Computed values

Calculations on H2O adsorbed on a full inhibitor layer of butanoic acid (bound by nPrCOOH + OH* → C4H7O2* + H2O; 5.0 per nm²) on non-crystalline HfO2 with 6.7 surface OH groups per square nanometer (surface cell area 1.19 nm², p = 10 Pa) with transition-state theory on optB88-vdW//r2SCAN+rVV10 (remark: r2SCAN+rVV10 missed its lab check on layers' densities and losses; one patch of a glass that a learned potential made) yield a log10(equilibrium coverage) of the molecularly adsorbed species at 250 °C, as a fraction of sites and with reactions neglected of -5.2.

With HSE06-D3(BJ)//r2SCAN+rVV10, we obtain for the reaction O-H* + WCl5 → O-WCl4* + HCl at a full inhibitor layer of bis(dimethylamino)dimethylsilane (bound by SiMe2(NMe2)2 + H* → SiC4H12N* + C2H7N; 1.8 per nm²) on non-crystalline Al2O3 with 7.2 surface OH groups per square nanometer (1.11 nm² supercell) (remark: not checked against measurements; one patch of a glass that a learned potential made; the slab has a lower form; the top may be a constrained point on the way into the layer) an E_TS relative to the separated reactants of -0.55 eV and a change in transition-state energy due to the inhibitor (inhibited − uninhibited, most favorable site on each) of 0.99 eV.

Calculations on the reaction [C3H3N2]* + Ru(tmm)(CO)3 → [C3H3N2]Ru(tmm)(CO)2* + CO (Ru(tmm)(CO)3 = tricarbonyl(trimethylenemethane)ruthenium) at a full inhibitor layer of imidazole (bound by imidazole → C3H3N2* + ½ H2; 4.4 per nm²) on Ru(0001) (clean surface) (1.57 nm² supercell) with rev-vdW-DF2//r2SCAN+rVV10 (remark: not checked against measurements; the separated products may be too high) yield a ΔE, separated reactants → separated products of 0.47 eV.

Calculations on the reaction Mo(NtBu)2(NMe2)2 → Mo(NtBu)2(NMe2)* + NMe2* (Mo(NtBu)2(NMe2)2 = bis(tert-butylimido)bis(dimethylamido)molybdenum) at a full inhibitor layer of butanethiol (bound by BuSH → C4H9S* + ½ H2; 6.1 per nm²) on W(110) (clean surface) (1.48 nm² supercell) with r2SCAN+rVV10 (remark: not checked against measurements; a surface atom is drawn up, over an unknown barrier; from a constrained structure, not a true saddle) yield an E_TS relative to the separated reactants of 8.51 eV, a surface reaction barrier starting from the adsorbed state of 9.09 eV and a change in transition-state energy due to the inhibitor (inhibited − uninhibited, most favorable site on each) of 13.95 eV.

Calculations on (tert-butylimido)tris(dimethylamido)tantalum adsorbed on a full inhibitor layer of butanethiol (bound by BuSH → C4H9S* + ½ H2; 6.1 per nm²), less one molecule per cell, on Cu(111) (clean surface) (surface cell area 1.48 nm², p = 10 Pa) with transition-state theory on optB88-vdW//r2SCAN+rVV10 (remark: not checked against measurements; with estimated vibrations) yield a log10(equilibrium coverage) of the molecularly adsorbed species at 250 °C, as a fraction of sites and with reactions neglected of -7.8.

With transition-state theory on optB88-vdW//r2SCAN+rVV10, we obtain for the reaction WF5* + H2 → WHF4* + HF on TiN(111) with a full O overlayer on the next-layer N sites, a third of it H-terminated, carrying O-WF5* from WF6 + O-H* → O-WF5* + HF (surface cell area 0.93 nm², p = 10 Pa) (remark: not checked against measurements) an E_a(from adsorbed state, 250 °C) in the Arrhenius rate law of 1.98 eV, a log k (base 10, k in s⁻¹) for the surface reaction from the adsorbed state at 250 °C of -9.3, a log10 of the reverse rate constant in s⁻¹ at 250 °C of 5.9 and a log10 γ (γ = reaction probability per collision) at 250 °C of -21.3.

With rev-vdW-DF2//r2SCAN+rVV10, we obtain for the reaction O-H* + Mo(C6H6)2 → O-Mo(C6H6)(C6H6·H)* on non-crystalline TiO2 with 4.1 surface OH groups per square nanometer (1.46 nm² supercell) (remark: not checked against measurements; a structure isn't fully relaxed; one patch of a glass that a learned potential made) a reaction energy with the products still adsorbed, referenced to the separated reactants of -0.91 eV.

With r2SCAN+rVV10, we obtain for the reaction O-H* + HfCl4 → O-HfCl3* + HCl at a full inhibitor layer of (dimethylamino)dimethyl(octyl)silane (bound by SiMe2(nOct)(NMe2) + H* → SiC10H23* + C2H7N; 2.8 per nm²) on non-crystalline SiO2 with 4.1 surface OH groups per square nanometer (1.45 nm² supercell) (remark: not checked against measurements; one patch of a glass that a learned potential made; the slab has a lower form) an E_TS relative to the separated reactants of 1.50 eV, a surface reaction barrier starting from the adsorbed state of 2.15 eV, a change in transition-state energy due to the inhibitor (inhibited − uninhibited, most favorable site on each) of 2.23 eV, a reaction energy with the products still adsorbed, referenced to the separated reactants of 1.39 eV and a ΔE, separated reactants → separated products of 0.98 eV.